When a C atom (in a molecule with no bond to the surface; bonded to 3 H and C; one of 2 alike) of intact adsorbed Ru(EtCp)2 on amorphous HfO2 with 6.7 OH per nm² (coverage 0.84 per nm²) is calculated with HSE06 ΔSCF on r²SCAN+rVV10 geometries (remark: its lab check passed, but had no case like this; one small patch, and a learned potential made the glass), the C 1s BE (vs. E_vac of the adsorbate-free surface, one-point calibration to experiment) is 289.18 eV.

When a C atom (bonded to 3 H and C; one of 6 alike) of intact adsorbed SiH2(NHtBu)2 on bare, unpassivated (001) surface of the C54 polymorph of TiSi2 (adsorption density 0.64 nm⁻²) is calculated with RPBE ΔSCF on r²SCAN+rVV10 geometries (remark: its lab check passed, but had no case like this; the thin slab distorts; the surface is metastable, as it has a lower form; at best metastable, as a reacted form is lower; the hole is probably overscreened in this small cell), the C 1s core-level binding energy relative to EF (calibrated against one experimental peak) is 285.43 eV.

We ran PBEsol ΔSCF on r²SCAN+rVV10 geometries on a C atom (bonded to H and 2 C, and to Si of the surface; one of 2 alike) of intact adsorbed aniline on bare 4H-SiC(11-20) (adsorption density 0.93 nm⁻²) and found that its C 1s BE (vs. E_vac of the adsorbate-free surface, one-point calibration to experiment) is 289.57 eV and its ΔEB(C 1s) relative to the substrate line is 1.47 eV.

When a C atom (in C3H7O; bonded to 3 H and C; C-C 1.53 Å) of reacted iPrOH (split into C3H7O (on Ga) and H (on N)) on bare (10-10) face of GaN (adsorption density 1.01 nm⁻²) is calculated with HSE06 ΔSCF on r²SCAN+rVV10 geometries (remark: its lab check passed, but had no case like this; other products may be lower), the C 1s BE (vs. E_vac of the adsorbate-free surface, one-point calibration to experiment) is 289.32 eV.

We ran r²SCAN ΔSCF on r²SCAN+rVV10 geometries on a C atom (bonded to 3 H and N; one of 6 alike) of intact adsorbed HfCp(NMe2)3 on buckled-dimer Si0.5Ge0.5(100)p(2×2) surface without adsorbates (adsorption density 0.82 nm⁻²) (remark: its lab check passed, but had no case like this; one random arrangement of the alloy; partly dissociated, with a bond stretched by over 18%; at best metastable, as a reacted form is lower) and found that its C 1s BE (vs. E_vac of the adsorbate-free surface, one-point calibration to experiment) is 290.08 eV.

We ran HSE06 ΔSCF on r²SCAN+rVV10 geometries on a C atom (in C2H3O2; bonded to 2 O and C) of reacted acetic acid (split into C2H3O2 (on Zr) and H (on O)) on hydroxylated monoclinic ZrO2(001), with 7.5 bridging OH per nm² (coverage 0.93 per nm²) (remark: its lab check passed, but had no case like this; other products may be lower; less sure, as electrons probably drifted into a level that the hole pulls down) and found that its C 1s BE (vs. E_vac of the adsorbate-free surface, one-point calibration to experiment) is 293.75 eV.

When a C atom (in C8H19HfN2O2; bonded to 3 H and C; C-C 1.49 Å) of the adsorbed product of the step O-Hf(NEtMe)3* + AcOH → O-Hf(NEtMe)2(OAc)* + HNEtMe (earlier: Hf(NEtMe)4 binds at O-H and loses NEtMe as HNEtMe) on (101) surface of α-cristobalite SiO2 with a single-silanol density of 4.9 nm⁻² (adsorption density 0.61 nm⁻²) is calculated with r²SCAN ΔSCF on r²SCAN+rVV10 geometries (remark: its lab check passed, but had no case like this; the product may have lower forms), the C 1s BE (vs. E_vac of the adsorbate-free surface, one-point calibration to experiment) is 291.10 eV.

When a C atom (in C7H9; bonded to H and 2 C, and to Ir of the surface; one of 2 alike) of the adsorbed product of the step Ru(EtCp)2 → Ru(EtCp)* + EtCp* on O-covered Ir(111) (0.25 ML, fcc sites, 2×2) (adsorption density 0.98 nm⁻²) is calculated with r²SCAN ΔSCF on r²SCAN+rVV10 geometries (remark: its lab check passed, but had no case like this; the product may have lower forms), the C 1s core-level binding energy relative to EF (calibrated against one experimental peak) is 283.65 eV.

When a C atom (bonded to 3 H and Si; one of 2 alike) of intact adsorbed SiMe2(NMe2)2 on bare MgO(100) (coverage 0.71 per nm²) is calculated with r²SCAN ΔSCF on r²SCAN+rVV10 geometries (remark: its lab check passed, but had no case like this), the C 1s BE (vs. E_vac of the adsorbate-free surface, one-point calibration to experiment) is 289.49 eV.

When a C atom (in C12H21O2Ti; bonded to 3 C and Ti; one of 5 alike) of the adsorbed product of the step O-H* + Ti(C5Me5)(OMe)3 → O-Ti(C5Me5)(OMe)2* + MeOH on anatase TiO2(001) hydroxylated to 4.7 terminal OH groups/nm² (adsorption density 0.78 nm⁻²) is calculated with HSE06 ΔSCF on r²SCAN+rVV10 geometries (remark: its lab check passed, but had no case like this; the real surface's full reconstruction is left out; the product may have lower forms), the C 1s BE (vs. E_vac of the adsorbate-free surface, one-point calibration to experiment) is 289.94 eV.

We ran PBEsol ΔSCF on r²SCAN+rVV10 geometries on a C atom (bonded to 3 H and C) of intact adsorbed EtOH on uncovered (111) face of palladium (adsorption density 0.95 nm⁻²) and found that its C 1s core-level binding energy relative to EF (calibrated against one experimental peak) is 284.11 eV.

We ran HSE06 ΔSCF on r²SCAN+rVV10 geometries on a C atom (in C5H7O2; bonded to H and 2 C) of reacted acetylacetone (enol) (split into C5H7O2 (on Si) and H (on Si)) on bare Si(111), with adatoms and rest atoms (2×2) (coverage 0.65 per nm²) (remark: the real surface's full reconstruction is left out; other products may be lower; less sure, as electrons probably drifted into a level that the hole pulls down) and found that its C 1s BE (vs. E_vac of the adsorbate-free surface, one-point calibration to experiment) is 289.91 eV.